[r2SCAN with half a core hole] a-In-Zn-O (cation ratio In:Zn = 2:1), O atom (of a hydroxyl; neighbours In at 2.21 Å (which has 6 O), In at 2.30 Å (5 O), In at 2.37 Å (6 O); H at 0.970 Å; 0.97 Å from the defect) at interstitial H (charge +1; as a hydroxyl; nearest metals In at 2.6 Å, In at 2.6 Å, In at 2.9 Å, In at 3.4 Å and In at 3.5 Å), 1 eV broadening, energy scale calibrated to ZnO's measured peak (remark: such values missed their lab check; a learned potential made the glass): oxygen K-edge XAS onset (0.25 Mb cross-section threshold) = 533.37 eV, O K-edge XAS centroid (528–548 eV) = 539.76 eV, oxygen K-edge absorption peak energy (1st of 4 peaks) = 535.8 eV, position of the 2nd of 4 oxygen K-edge absorption peaks = 540.2 eV, energy of the 3rd of 4 peaks in the O K-edge XAS spectrum = 544.2 eV, O K-edge XANES peak energy (peak 4 of 4) = 547.2 eV
[DD-PBE0 on HSE06 geometries] gallium nitride, Ca_Ga–In_Ga complex, charge 0, spin 1/2, about C1 symmetry: net spin magnetization summed over all Ca sites = 0.04 electrons, net spin magnetization summed over all Ga sites = -0.02 electrons, net spin magnetization summed over all In sites = 0.00 electrons, net spin magnetization summed over all N sites = 0.98 electrons
[RPBE] P-for-Al substitution at the NiAl(110)‖w-AlN(000-1) (N-terminated) coincidence interface, one solute atom per 0.93 nm², matched at 8:11 surface cells, rotated by 12.4°, AlN strained by 3.7% and -2.7% (remark: the same calculation in r2SCAN missed its lab check; an idealized interface, with no sites tried inside the AlN; the conductor would break within itself first): Rice-Wang change in cleavage work per impurity atom (negative when embrittling), impurity left on the NiAl side of the cleaved interface = -0.70 eV
[r2SCAN+rVV10] Si(110) covered with hydrogen except at the reacting site, band of the bend of SiH bonded to three Si (4 modes per cell) beside the reacting site before the step SiH2Cl2(g) → SiHCl2* + H* (at two bonded surface atoms (bare Si and bare Si)), 1.3 nm² cell (remark: not checked against measurements): IR intensity per cell with the field normal to the surface = 2.5 km/mol
[r2SCAN ΔSCF] amorphous In-Ga-Zn oxide (In:Ga:Zn = 5:1:6), random atom, defect-free (remark: not checked against measurements; a learned potential made the glass): ΔEB(Zn 2p) relative to the Zn average in the defect-free film (mean of 14 sites) = -0.03 eV, Zn 2p core-level binding energy shift relative to the Zn average in the defect-free film (minimum over 14 sites) = -0.39 eV, highest Zn 2p core-level shift among 14 sites, relative to the mean Zn 2p binding energy of the defect-free film = 0.57 eV, 1-sigma scatter of the zinc 2p core-electron binding energy shift (ΔCEBE) across 14 sites = 0.26 eV, ΔEB(Zn 2p) relative to the Zn average in the defect-free film (mean of the 10 sites coordinated to 4 O) = 0.01 eV, ΔEB(Zn 2p) relative to the Zn average in the defect-free film (mean of the 4 sites coordinated to 5 O) = -0.13 eV
[HSE06 on r2SCAN+rVV10 geometries] tetragonal (P42/nmc) ZrO2 co-doped with 3.12 at.% Ba and 3.12 at.% Mo (cation basis), stress-free, one quasi-random Zr30BaMoO64 cell (remark: not checked against measurements): theoretical electronic band gap (counting any defect levels) = 3.62 eV
[r2SCAN+rVV10] amorphous ZrSiO4 network, one triplet O2 molecule, at one cell's lowest site, centred 2.66 Å from the nearest atom of the undisturbed glass, closest contact O to O 2.78 Å, at rest (remark: a learned potential made the glass; bonds of the glass change; the search can miss sites where the gas takes an electron or reacts): net molecular charge (Bader) = -0.03 e, fraction of the free-molecule spin retained on the molecule = 0.98, bond distance within the molecule = 1.224 Å, largest shift in position of a host atom = 0.71 Å, glass deformation energy E_def = 0.14 eV, residual network strain energy once the penetrant is removed = 0.05 eV
[harmonic transition-state theory on optB88-vdW//rev-vdW-DF2] the reaction SiHCl3* → SiCl3* + H* on Si-terminated Mo3Si(110) precovered with 8.9 Cl per nm², 1.35 nm² cell (remark: the same calculation in rev-vdW-DF2 missed its lab check on clean surfaces' barriers; the layer rearranges into a higher form than its reference, and a lower one may exist; DFT didn't follow the whole path; may be too fast, as any rise to the separated fragments isn't counted): log10(kf/s⁻¹) at 200 °C = -18.3, log10(kf/s⁻¹) at 300 °C = -13.1, log10(kf/s⁻¹) at 400 °C = -9.5, decadic logarithm of the reactive sticking coefficient at 300 °C in the absence of blocking by the layer = -26.1